Relaxed structures from a DFT study of these cases:
- C on Ga's site with added H near the interface of Si3N4 on the polar faces of GaN
- C on Ga's site near the interface of Si3N4 on the polar faces of GaN

They can include metastable forms and reference structures, such as a clean host or a free molecule. Learned potentials proposed many of the starting structures, and made any amorphous part.

A periodic cell (CGa74H21N146Si50, charge +1), relaxed in r2SCAN:
292
Lattice="11.4786 0 0 -0.4415 11.4701 0 -0.2932 -0.2245 23.9293" pbc="T T T"
H 7.315 10.238 0.059
N 10.169 1.214 0.466
N 0.051 6.611 0.543
N 9.19 4.396 0.704
N 7.004 1.954 0.817
N 0.778 3.549 0.841
N 6.157 4.971 0.787
N 10.55 9.617 0.808
N 4.31 11.077 0.789
N 1.691 0.402 0.887
N 3.851 2.695 0.851
N 3.08 5.76 0.865
N 8.32 7.346 0.95
N 5.294 8.072 0.929
N 2.175 8.848 0.858
N 7.438 10.381 1.052
Ga 8.752 2.486 1.254
Ga 10.159 7.81 1.336
Ga 9.253 10.954 1.347
Ga 6.538 0.256 1.439
Ga 0.413 1.666 1.367
Ga 5.702 3.163 1.416
Ga 10.968 4.856 1.421
Ga 4.771 6.248 1.419
Ga 1.803 7.009 1.363
Ga 0.84 10.157 1.429
Ga 3.383 0.886 1.467
Ga 2.597 4.072 1.466
Ga 7.867 5.558 1.493
Ga 3.931 9.326 1.501
Ga 7.026 8.593 1.612
N 0.363 1.716 3.349
N 8.808 2.484 3.283
N 10.986 4.801 3.333
N 1.721 7.069 3.341
N 10.151 7.799 3.302
N 6.535 0.185 3.404
N 3.469 0.928 3.425
N 5.67 3.262 3.385
N 2.584 3.985 3.41
N 7.916 5.576 3.442
N 4.839 6.305 3.393
N 3.924 9.348 3.426
N 0.783 10.082 3.433
N 9.239 10.893 3.356
N 7.047 8.586 3.532
Ga 1.673 0.42 4.003
Ga 10.104 1.215 3.997
Ga 7.02 1.988 3.955
Ga 3.911 2.721 4.031
Ga 0.818 3.486 3.999
Ga 9.241 4.25 3.982
Ga 6.131 5.033 4.034
Ga 3.045 5.788 3.982
Ga 2.134 8.828 4.025
Ga 10.505 9.548 4.008
Ga 7.451 10.429 4.018
Ga -0.009 6.557 4.056
Ga 8.45 7.357 4.063
Ga 5.245 8.065 4.063
Ga 4.346 11.145 4.059
N 7.011 1.993 5.932
N 9.241 4.264 5.934
N 3.073 5.781 5.945
N 0.002 6.507 5.938
N 1.637 0.363 5.984
N 10.098 1.177 5.967
N 3.914 2.722 5.984
N 0.828 3.45 5.954
N 6.193 5.077 5.978
N 5.261 8.088 6
N 2.132 8.843 5.972
N 7.426 10.442 5.971
N 4.331 11.148 6.004
N 8.654 7.541 6.124
N 10.351 9.319 6.122
Ga 6.525 0.237 6.61
Ga 3.421 0.939 6.622
Ga 0.384 1.7 6.636
Ga 8.766 2.485 6.586
Ga 5.689 3.26 6.59
Ga 2.584 4.009 6.589
Ga 11.021 4.79 6.553
Ga 7.977 5.56 6.598
Ga 4.807 6.292 6.609
Ga 1.701 7.038 6.555
Ga 6.978 8.696 6.614
Ga 3.89 9.361 6.616
Ga 0.791 10.044 6.664
Ga 9.148 10.923 6.654
C 9.769 8.186 6.755
N 9.973 7.99 8.153
N 8.746 2.502 8.534
N 5.656 3.247 8.538
N 2.567 4.021 8.549
N 10.975 4.79 8.516
N 7.871 5.57 8.505
N 1.706 7.1 8.508
N 6.96 8.654 8.53
N 6.525 0.209 8.566
N 3.424 0.967 8.575
N 0.375 1.728 8.604
N 4.776 6.295 8.55
N 3.874 9.363 8.55
N 0.797 10.137 8.604
N 9.179 10.932 8.584
Ga -0.069 6.602 9.002
Ga 9.201 4.299 9.123
Ga 8.284 7.363 9.066
Ga 10.074 1.253 9.211
Ga 6.977 1.992 9.195
Ga 3.885 2.754 9.214
Ga 0.829 3.521 9.235
Ga 6.108 5.02 9.161
Ga 2.996 5.799 9.19
Ga 5.2 8.086 9.152
Ga 2.127 8.853 9.228
Ga 7.408 10.421 9.217
Ga 4.297 11.148 9.186
Ga 1.694 0.45 9.293
Ga 10.524 9.73 9.255
N -0.105 6.682 10.942
N 9.184 4.35 11.037
N 8.351 7.401 10.972
N 10.05 1.254 11.139
N 6.13 4.998 11.104
N 2.983 5.814 11.132
N 5.232 8.055 11.077
N 4.261 11.103 11.116
N 6.981 1.973 11.155
N 3.884 2.766 11.167
N 0.813 3.548 11.227
N 2.138 8.846 11.171
N 7.41 10.409 11.164
N 1.698 0.437 11.262
N 10.532 9.75 11.268
Ga 10.946 4.902 11.606
Ga 6.456 0.172 11.726
Ga 8.76 2.577 11.699
Ga 7.865 5.64 11.692
Ga 4.777 6.259 11.707
Ga 10.078 7.915 11.713
Ga 6.989 8.594 11.69
Ga 5.654 3.228 11.781
Ga 1.644 7.066 11.775
Ga 3.923 9.294 11.762
Ga 3.471 0.975 11.872
Ga 0.338 1.731 11.854
Ga 2.592 4.064 11.925
Ga 9.108 11.015 11.875
Ga 0.922 10.114 12.005
H 3.71 1.116 13.444
H 0.205 1.529 13.388
N 8.945 2.958 13.542
N 10.795 5.218 13.543
N 6.097 0.007 13.553
N 8.087 5.789 13.601
N 5.006 6.105 13.597
N 9.992 7.834 13.605
N 6.981 8.282 13.572
N 1.389 7.133 13.702
N 4.053 8.688 13.735
N 2.951 4.278 13.793
N 9.027 -0.007 13.923
N 5.578 3.136 13.864
N 1.55 9.816 13.946
H -0.008 4.552 13.954
H 6.551 3.389 14.081
Si 9.154 4.584 14.058
Si 8.398 7.429 14.138
H 4.255 9.621 14.13
Si -0.223 6.846 14.249
Si 5.492 7.613 14.188
H 0.443 2.669 14.438
Si 4.554 4.651 14.357
Si 2.374 8.335 14.467
H 9.325 10.97 14.48
Si 5.608 1.336 14.592
Si 6.961 11.175 14.618
Si 8.84 1.722 14.707
N 0.546 3.416 15.13
Si 0.887 10.6 15.248
N 7.265 1.376 15.28
Si 2.172 3.906 15.262
N 1.517 0.807 15.504
N 9.212 4.346 15.724
N 10.662 10.647 15.673
N 3.365 2.737 15.844
N 8.468 7.859 15.844
N 4.658 0.46 15.904
N 10.099 1.844 15.901
N 5.693 7.649 15.896
N 6.59 10.171 15.922
N -0.389 6.791 15.998
N 4.709 4.828 16.086
Si 10.614 3.469 16.159
N 2.8 8.037 16.152
Si -0.106 0.806 16.284
Si 3.018 1.175 16.279
H 9.042 5.127 16.344
N 1.953 5.254 16.391
Si 7.038 8.585 16.441
Si 9.803 7.582 16.892
Si 4.37 7.921 16.891
N 1.283 10.021 16.885
Si 5.27 10.859 16.92
Si 4.538 3.336 16.982
H 6.43 2.062 17.076
Si 0.5 5.752 17.145
Si 3.445 5.387 17.203
Si -0.369 10.194 17.295
N 4.243 9.57 17.519
N 11.071 4.207 17.604
Si 2.506 9.161 17.596
N 5.695 2.356 17.724
H 6.808 6.038 17.84
N 2.598 1.344 17.929
N 10.298 8.911 17.936
N -0.146 0.312 18.002
N 9.396 6.429 18.081
N 4.061 6.694 18.096
N 6.854 0.111 18.174
N 3.495 3.994 18.198
N 7.086 8.76 18.152
H 2.055 0.601 18.343
N 0.603 6.744 18.581
H 8.74 2.131 18.669
Si 7.928 5.983 18.794
Si 2.676 2.721 18.941
Si 7.373 10.352 18.884
Si 10.064 3.878 19.048
N 9.647 2.198 19.124
Si 5.916 1.266 19.156
N 8.357 4.418 19.336
N 2.109 8.842 19.331
Si 10.364 0.676 19.422
Si 10.566 6.504 19.368
N 8.981 10.664 19.507
Si 10.111 9.287 19.644
Si 6.505 8.114 19.72
Si 4.278 6.267 19.824
Si 1.606 7.259 19.936
N 4.982 -0.077 19.958
N 1.299 3.014 19.968
N 3.815 2.293 20.131
N 10.932 4.969 20.073
N 5.429 4.893 20.176
N 7.501 6.85 20.25
N 2.565 5.849 20.267
N 9.899 7.761 20.319
N 4.896 7.913 20.271
N 6.645 9.742 20.323
N 6.406 2.464 20.375
Si 7.12 4.03 20.44
N 2.147 0.308 20.511
Si 1.127 4.642 20.61
N -0.025 9.878 20.597
Si 1.721 10.052 20.583
Si 3.78 0.729 20.802
Si 4.901 3.358 20.767
Si 4.783 9.722 20.808
N 10.992 0.926 21.142
Si 1.135 1.585 21.058
H -0.385 10.689 21.115
Si 8.696 7.361 21.476
H 0.164 8.218 21.521
N 0.707 7.355 21.561
N 3.139 9.861 21.681
Si 7.259 10.079 21.926
N 8.368 0.269 22.163
N 7.371 4.291 22.183
N 0.78 4.812 22.322
N 8.204 8.73 22.337
N 4.531 3.622 22.431
N 9.553 6.015 22.373
N 5.533 10.128 22.415
H 7.565 0.815 22.5
N 4.083 0.922 22.481
Si 9.809 1.243 22.504
N 1.683 2.28 22.547
N 10.124 3.018 22.541
H 5.502 6.109 22.589
Si -0.154 6.223 22.645
Si 8.974 4.386 22.849
Si 0.391 3.336 23.047
Si 5.801 4.71 22.959
Si 4.053 10.809 22.962
Si 3.439 2.389 23.055
H 10.196 9.396 23.715
H 5.063 7.915 23.84
H 1.925 8.648 23.764
H 7.953 7.279 23.869

A periodic cell (CGa74H21N146Si50, charge +1), relaxed in r2SCAN:
292
Lattice="11.4786 0 0 -0.4415 11.4701 0 -0.2932 -0.2245 23.9293" pbc="T T T"
H 7.306 10.321 0.036
N 10.148 1.222 0.472
N 0.012 6.627 0.558
N 9.175 4.402 0.706
N 6.982 1.964 0.814
N 3.819 2.71 0.849
N 6.105 4.976 0.769
N 10.522 9.628 0.805
N 4.288 11.087 0.786
N 1.66 0.422 0.899
N 0.739 3.57 0.86
N 3.021 5.781 0.913
N 8.271 7.343 0.916
N 5.239 8.075 0.891
N 2.136 8.854 0.875
N 7.42 10.404 1.035
Ga 8.73 2.491 1.258
Ga 10.096 7.827 1.325
Ga 6.518 0.266 1.445
Ga 0.381 1.685 1.382
Ga 5.674 3.166 1.411
Ga 10.935 4.888 1.449
Ga 4.731 6.259 1.418
Ga 1.744 7.028 1.401
Ga 0.81 10.174 1.429
Ga 9.232 10.963 1.357
Ga 3.361 0.896 1.463
Ga 2.562 4.077 1.478
Ga 7.82 5.55 1.462
Ga 6.976 8.609 1.549
Ga 3.9 9.336 1.493
N 8.793 2.48 3.287
N 10.043 7.827 3.292
N 6.523 0.185 3.405
N 3.451 0.936 3.421
N 0.334 1.75 3.369
N 5.63 3.243 3.374
N 2.545 3.995 3.425
N 10.95 4.872 3.4
N 7.846 5.523 3.377
N 4.784 6.309 3.393
N 1.637 7.092 3.414
N 6.972 8.604 3.45
N 3.889 9.362 3.415
N 0.767 10.105 3.428
N 9.229 10.891 3.366
Ga 1.655 0.449 3.993
Ga 10.081 1.209 4.017
Ga 6.998 1.985 3.956
Ga 3.879 2.725 4.033
Ga 0.777 3.524 4.019
Ga 9.184 4.255 3.983
Ga 6.074 5.015 4.018
Ga 2.993 5.802 3.981
Ga 2.119 8.867 4.035
Ga 10.501 9.548 4.009
Ga 7.434 10.404 4.008
Ga -0.128 6.669 4.059
Ga 8.301 7.312 4.053
Ga 5.21 8.075 4.055
Ga 4.334 11.154 4.056
N 7.004 1.974 5.931
N 9.202 4.253 5.935
N 8.286 7.304 5.939
N 1.648 0.442 5.977
N 10.1 1.129 5.985
N 3.868 2.736 5.986
N 0.758 3.57 5.979
N 6.072 5.004 5.959
N 2.963 5.814 5.954
N 5.202 8.089 5.988
N 2.151 8.897 5.984
N 7.457 10.384 5.959
N 4.343 11.165 6.002
N -0.262 6.901 6.132
N 10.528 9.271 6.123
Ga 7.86 5.561 6.526
Ga 7.018 8.574 6.539
Ga 6.568 0.196 6.598
Ga 3.438 0.959 6.629
Ga 0.358 1.744 6.641
Ga 8.762 2.453 6.586
Ga 5.657 3.226 6.591
Ga 2.553 4.026 6.613
Ga 10.903 4.836 6.63
Ga 4.769 6.294 6.588
Ga 1.751 7.142 6.63
Ga 3.925 9.38 6.621
Ga 0.864 10.141 6.668
Ga 9.197 10.807 6.654
C 10.507 7.988 6.751
N 10.252 7.914 8.161
N 8.77 2.483 8.534
N 5.676 3.231 8.541
N 7.898 5.551 8.471
N 4.801 6.285 8.535
N 1.755 7.097 8.545
N 7.019 8.629 8.492
N 6.562 0.189 8.558
N 3.456 0.966 8.581
N 0.397 1.729 8.605
N 2.584 4.018 8.565
N 10.998 4.79 8.55
N 3.918 9.359 8.556
N 0.855 10.155 8.609
N 9.226 10.891 8.585
Ga 8.356 7.347 8.985
Ga 9.204 4.287 9.122
Ga 6.14 5.014 9.145
Ga -0.012 6.586 9.085
Ga 5.257 8.074 9.132
Ga 10.095 1.226 9.203
Ga 7 1.974 9.191
Ga 3.911 2.751 9.225
Ga 3.042 5.791 9.209
Ga 2.175 8.864 9.249
Ga 7.443 10.388 9.193
Ga 4.334 11.145 9.185
Ga 1.728 0.461 9.305
Ga 0.848 3.51 9.253
Ga 10.585 9.711 9.258
N 8.408 7.393 10.921
N 9.216 4.336 11.035
N -0.054 6.658 10.996
N 10.078 1.24 11.135
N 6.164 4.991 11.092
N 3.02 5.804 11.144
N 5.269 8.043 11.063
N 4.291 11.097 11.115
N 7.007 1.961 11.154
N 3.912 2.762 11.175
N 0.84 3.534 11.239
N 2.173 8.838 11.186
N 7.441 10.394 11.151
N 1.73 0.435 11.273
N 10.576 9.737 11.271
Ga 10.973 4.881 11.631
Ga 6.489 0.158 11.722
Ga 8.786 2.563 11.696
Ga 7.903 5.639 11.669
Ga 4.818 6.25 11.704
Ga 10.112 7.905 11.716
Ga 7.032 8.574 11.664
Ga 5.687 3.224 11.78
Ga 1.689 7.056 11.803
Ga 3.964 9.284 11.758
Ga 3.506 0.969 11.877
Ga 0.361 1.717 11.863
Ga 2.619 4.055 11.933
Ga 9.136 10.999 11.865
Ga 0.955 10.108 12.015
H 0.216 1.517 13.395
N 6.114 -0.004 13.549
H 3.753 1.116 13.451
N 8.964 2.952 13.539
N 10.813 5.21 13.558
N 8.11 5.787 13.584
N 5.03 6.097 13.595
N 10.013 7.83 13.607
N 7.002 8.273 13.555
N 1.411 7.129 13.72
N 4.075 8.682 13.733
N 2.962 4.278 13.799
N 9.041 -0.011 13.921
N 5.592 3.134 13.865
H 0.005 4.544 13.979
N 1.572 9.815 13.953
H 6.563 3.385 14.091
Si 9.167 4.579 14.056
Si 8.416 7.424 14.133
H 4.281 9.615 14.125
Si 5.513 7.607 14.182
Si -0.205 6.842 14.256
H 0.455 2.661 14.448
Si 4.567 4.648 14.359
Si 2.395 8.335 14.473
H 9.339 10.965 14.478
Si 5.616 1.328 14.584
Si 6.975 11.171 14.617
Si 8.851 1.716 14.704
N 0.556 3.408 15.139
N 7.275 1.372 15.275
Si 2.181 3.905 15.267
Si 0.899 10.595 15.252
N 1.526 0.802 15.504
N 9.215 4.34 15.723
N 10.674 10.642 15.675
N 3.373 2.735 15.846
N 8.478 7.856 15.841
N 4.666 0.456 15.902
N 10.107 1.838 15.902
N 5.705 7.648 15.892
N 6.602 10.169 15.923
N -0.381 6.788 16.004
N 4.716 4.829 16.089
Si 10.619 3.464 16.163
N 2.814 8.037 16.157
Si -0.098 0.802 16.284
Si 3.026 1.173 16.279
H 9.045 5.122 16.343
N 1.957 5.254 16.394
Si 7.049 8.583 16.441
Si 9.809 7.579 16.893
Si 4.384 7.92 16.892
N 1.292 10.017 16.89
Si 5.279 10.858 16.918
Si 4.542 3.336 16.985
H 6.432 2.061 17.076
Si 3.451 5.388 17.204
Si 0.504 5.749 17.151
Si -0.361 10.19 17.297
N 4.254 9.569 17.523
N 11.073 4.206 17.609
Si 2.516 9.159 17.6
N 5.698 2.356 17.726
H 6.81 6.035 17.837
N 2.594 1.346 17.927
N 10.303 8.908 17.937
N -0.143 0.308 18.004
N 9.397 6.427 18.082
N 4.069 6.694 18.098
N 6.853 0.112 18.175
N 3.496 3.996 18.199
N 7.09 8.758 18.152
H 2.05 0.603 18.339
N 0.605 6.742 18.587
H 8.741 2.13 18.66
Si 7.927 5.981 18.794
Si 2.672 2.723 18.939
Si 7.372 10.352 18.883
N 9.646 2.197 19.12
Si 10.063 3.877 19.051
Si 5.911 1.267 19.158
N 8.356 4.418 19.342
N 2.109 8.843 19.336
Si 10.363 0.675 19.42
Si 10.566 6.502 19.37
N 8.979 10.662 19.505
Si 10.109 9.286 19.643
Si 6.502 8.116 19.72
Si 4.277 6.269 19.827
Si 1.605 7.261 19.943
N 4.975 -0.076 19.958
N 1.301 3.018 19.976
N 3.816 2.289 20.121
N 10.929 4.968 20.077
N 5.426 4.893 20.176
N 7.498 6.851 20.248
N 2.564 5.853 20.276
N 9.898 7.76 20.318
N 4.894 7.915 20.275
N 6.639 9.745 20.32
N 6.401 2.465 20.379
Si 7.114 4.031 20.444
N 2.138 0.313 20.515
Si 1.124 4.645 20.62
N -0.029 9.879 20.597
Si 1.716 10.057 20.584
Si 3.773 0.731 20.801
Si 4.894 3.358 20.762
Si 4.778 9.726 20.807
N 10.983 0.928 21.143
Si 1.124 1.59 21.064
H -0.391 10.689 21.116
Si 8.692 7.363 21.472
H 0.158 8.223 21.527
N 0.701 7.359 21.57
N 3.134 9.867 21.681
Si 7.254 10.081 21.921
N 8.359 0.272 22.159
N 7.356 4.296 22.188
N 0.768 4.819 22.334
N 8.203 8.736 22.328
N 4.504 3.629 22.42
N 9.543 6.017 22.372
N 5.526 10.137 22.412
H 7.555 0.818 22.492
N 4.068 0.931 22.481
Si 9.797 1.246 22.505
N 10.11 3.021 22.541
N 1.659 2.286 22.558
H 5.484 6.117 22.571
Si -0.168 6.229 22.652
Si 8.961 4.389 22.851
Si 5.773 4.718 22.946
Si 4.045 10.818 22.96
Si 3.416 2.398 23.053
Si 0.366 3.345 23.059
H 10.168 9.412 23.712
H 7.917 7.266 23.833
H 4.979 7.902 23.8
H 1.879 8.624 23.78

A periodic cell (CGa74H21N146Si50, charge +2, net moment 1 μB), relaxed in r2SCAN:
292
Lattice="11.4786 0 0 -0.4415 11.4701 0 -0.2932 -0.2245 23.9293" pbc="T T T"
H 7.228 10.221 0.036
N 10.163 1.232 0.44
N 0.032 6.636 0.546
N 9.181 4.411 0.7
N 10.541 9.649 0.736
N 6.988 1.961 0.799
N 3.839 2.724 0.844
N 0.75 3.588 0.848
N 6.131 4.99 0.775
N 2.179 8.849 0.826
N 4.3 11.087 0.784
N 3.048 5.792 0.9
N 8.301 7.358 0.927
N 5.283 8.08 0.928
N 1.683 0.469 1
N 7.415 10.379 1.017
Ga 8.728 2.506 1.245
Ga 10.128 7.85 1.308
Ga 9.223 10.974 1.3
Ga 6.546 0.262 1.44
Ga 0.324 1.759 1.391
Ga 5.703 3.183 1.407
Ga 10.938 4.905 1.432
Ga 4.752 6.265 1.427
Ga 1.761 7.026 1.392
Ga 0.828 10.115 1.367
Ga 3.467 0.933 1.485
Ga 2.579 4.094 1.472
Ga 7.845 5.57 1.472
Ga 3.931 9.332 1.502
Ga 7.017 8.599 1.615
N 0.358 1.749 3.341
N 8.795 2.501 3.263
N 10.119 7.894 3.264
N 0.839 10.155 3.311
N 9.22 10.951 3.267
N 6.54 0.183 3.397
N 3.481 0.952 3.41
N 5.658 3.264 3.369
N 2.566 4.008 3.413
N 10.957 4.858 3.368
N 7.885 5.57 3.409
N 4.8 6.319 3.402
N 1.644 7.095 3.403
N 3.923 9.353 3.422
N 7.048 8.584 3.533
Ga 1.688 0.462 4.013
Ga 10.082 1.229 3.998
Ga 7.01 1.988 3.954
Ga 3.905 2.751 4.034
Ga 0.799 3.53 3.999
Ga 9.199 4.252 3.979
Ga 6.099 5.037 4.016
Ga 3.002 5.817 3.992
Ga -0.129 6.65 4.038
Ga 8.446 7.336 4.04
Ga 2.126 8.874 4.019
Ga 10.539 9.684 3.994
Ga 7.478 10.43 4.011
Ga 5.249 8.073 4.076
Ga 4.358 11.148 4.061
N 6.99 1.968 5.925
N 0.796 3.528 5.948
N 9.185 4.226 5.929
N 10.569 9.719 5.871
N 1.711 0.475 5.965
N 10.09 1.228 5.955
N 3.896 2.758 5.977
N 6.099 5.045 5.957
N 2.945 5.835 5.958
N 5.295 8.079 6.008
N 2.128 8.88 5.964
N 7.484 10.403 5.961
N 4.349 11.148 5.998
N 11.094 6.681 6.059
N 8.672 7.286 6.05
Ga 6.569 0.187 6.603
Ga 3.459 0.967 6.622
Ga 0.376 1.72 6.619
Ga 8.743 2.446 6.586
Ga 5.668 3.232 6.593
Ga 2.564 4.03 6.609
Ga 10.923 4.707 6.614
Ga 7.867 5.466 6.582
Ga 4.752 6.304 6.604
Ga 1.637 7.137 6.611
Ga 7.085 8.634 6.597
Ga 3.912 9.36 6.612
Ga 0.764 10.142 6.593
Ga 9.277 10.864 6.581
C 9.953 7.276 6.717
N 10.004 7.498 8.041
N 8.74 2.472 8.534
N 5.656 3.214 8.537
N 10.984 4.72 8.54
N 7.837 5.506 8.493
N 4.769 6.275 8.54
N 1.698 7.085 8.525
N 7.002 8.616 8.513
N 3.887 9.342 8.544
N 6.553 0.172 8.559
N 3.459 0.956 8.573
N 0.388 1.702 8.593
N 2.569 4.005 8.558
N 0.82 10.133 8.586
N 9.217 10.889 8.566
Ga 8.299 7.303 9.042
Ga 9.184 4.268 9.135
Ga -0.059 6.542 9.057
Ga 5.226 8.066 9.135
Ga 10.074 1.244 9.2
Ga 6.977 1.96 9.198
Ga 3.895 2.741 9.226
Ga 6.092 4.989 9.166
Ga 3 5.786 9.199
Ga 2.136 8.849 9.232
Ga 7.446 10.387 9.203
Ga 4.324 11.125 9.182
Ga 1.738 0.455 9.286
Ga 0.84 3.48 9.255
Ga 10.618 9.949 9.407
N 9.192 4.334 11.043
N -0.086 6.653 10.974
N 8.374 7.381 10.952
N 10.059 1.237 11.135
N 6.135 4.981 11.106
N 2.992 5.8 11.136
N 5.25 8.036 11.062
N 4.275 11.086 11.112
N 6.987 1.955 11.157
N 3.894 2.755 11.173
N 0.823 3.525 11.239
N 2.148 8.833 11.175
N 7.43 10.391 11.159
N 1.716 0.425 11.257
N 10.558 9.763 11.336
Ga 10.954 4.875 11.629
Ga 6.468 0.151 11.725
Ga 8.766 2.561 11.702
Ga 7.873 5.626 11.692
Ga 4.788 6.246 11.708
Ga 10.091 7.898 11.712
Ga 7.007 8.574 11.678
Ga 5.665 3.213 11.79
Ga 1.66 7.052 11.791
Ga 3.942 9.274 11.754
Ga 3.49 0.963 11.874
Ga 0.348 1.708 11.861
Ga 2.602 4.05 11.934
Ga 9.097 11.021 11.921
Ga 0.966 10.11 12.045
H 3.716 1.1 13.445
H 0.21 1.492 13.393
N 8.952 2.948 13.544
N 6.106 0.002 13.554
N 10.802 5.206 13.556
N 8.094 5.78 13.6
N 5.015 6.096 13.597
N 10 7.825 13.602
N 6.99 8.272 13.563
N 1.397 7.13 13.711
N 4.064 8.677 13.731
N 2.956 4.272 13.799
N 9.034 -0.015 13.932
N 5.583 3.128 13.87
H -0.004 4.542 13.975
N 1.572 9.814 13.957
H 6.555 3.381 14.089
Si 9.158 4.575 14.063
Si 8.405 7.42 14.136
H 4.268 9.613 14.12
Si 5.502 7.604 14.185
Si -0.216 6.839 14.253
H 0.449 2.658 14.447
Si 4.559 4.645 14.362
Si 2.389 8.326 14.472
H 9.333 10.963 14.493
Si 5.615 1.33 14.595
Si 6.965 11.169 14.623
Si 8.843 1.719 14.715
N 0.551 3.406 15.137
N 7.27 1.369 15.287
Si 2.177 3.9 15.267
Si 0.897 10.597 15.254
N 1.525 0.803 15.508
N 9.213 4.335 15.729
N 10.671 10.643 15.671
N 8.473 7.854 15.842
N 4.663 0.456 15.907
N 10.103 1.837 15.907
N 3.371 2.734 15.851
N 5.7 7.644 15.895
N 6.596 10.165 15.926
N -0.385 6.786 16.001
N 4.714 4.826 16.091
Si 10.618 3.462 16.166
N 2.809 8.033 16.156
Si -0.099 0.802 16.282
Si 3.024 1.173 16.284
H 9.039 5.117 16.348
N 1.956 5.25 16.394
Si 7.043 8.579 16.441
Si 9.806 7.577 16.89
Si 4.379 7.917 16.893
N 1.287 10.016 16.889
Si 5.274 10.855 16.92
Si 4.542 3.335 16.987
H 6.43 2.058 17.079
Si 0.504 5.748 17.146
Si 3.448 5.385 17.204
Si -0.366 10.188 17.292
N 4.249 9.566 17.525
N 11.075 4.203 17.611
Si 2.513 9.158 17.595
N 5.698 2.355 17.73
H 6.808 6.036 17.843
N 2.596 1.342 17.935
N 10.3 8.907 17.934
N -0.143 0.306 18.002
N 9.397 6.425 18.082
N 4.064 6.692 18.1
N 6.854 0.109 18.176
N 3.496 3.994 18.205
N 7.089 8.755 18.154
H 2.041 0.603 18.338
H 8.747 2.132 18.644
N 0.606 6.742 18.583
Si 7.929 5.983 18.795
Si 2.675 2.721 18.943
Si 7.374 10.349 18.881
N 9.644 2.197 19.122
Si 10.063 3.878 19.051
Si 5.921 1.264 19.158
N 8.358 4.419 19.343
N 2.112 8.842 19.334
Si 10.358 0.673 19.41
Si 10.568 6.502 19.366
N 8.98 10.66 19.505
Si 10.112 9.284 19.639
Si 6.505 8.114 19.72
Si 4.277 6.27 19.824
Si 1.608 7.26 19.935
N 4.981 -0.075 19.965
N 1.306 3.015 19.991
N 3.807 2.293 20.14
N 10.934 4.969 20.078
N 5.429 4.896 20.18
N 2.565 5.851 20.273
N 7.503 6.853 20.253
N 9.905 7.759 20.318
N 4.896 7.915 20.275
N 6.643 9.743 20.322
N 6.401 2.466 20.381
Si 7.116 4.033 20.44
N 2.14 0.307 20.52
Si 1.13 4.649 20.612
N -0.027 9.878 20.596
Si 1.718 10.05 20.579
Si 3.775 0.73 20.801
Si 4.897 3.361 20.76
Si 4.785 9.721 20.804
N 10.981 0.928 21.137
Si 1.123 1.581 21.057
H -0.39 10.692 21.107
Si 8.699 7.368 21.47
H 0.161 8.22 21.521
N 0.711 7.361 21.567
N 3.138 9.865 21.684
Si 7.266 10.086 21.919
N 8.359 0.282 22.154
N 7.359 4.303 22.185
N 0.785 4.815 22.329
N 8.216 8.742 22.332
N 4.513 3.634 22.424
N 9.553 6.023 22.372
N 5.536 10.132 22.416
H 7.552 0.825 22.483
N 4.064 0.925 22.489
Si 9.794 1.261 22.478
N 10.111 3.034 22.53
N 1.645 2.245 22.586
H 5.482 6.128 22.577
Si -0.155 6.229 22.641
Si 8.963 4.402 22.842
Si 5.784 4.73 22.944
Si 3.434 2.402 23.048
Si 0.362 3.348 23.046
Si 4.057 10.812 22.953
H 10.153 9.401 23.644
H 1.955 8.579 23.734
H 7.922 7.299 23.847
H 5.057 7.917 23.838
